According to r2SCAN+rVV10, BaFeSeO6 [P312, no. 149] has a magnetization M of 0.22 μB/atom.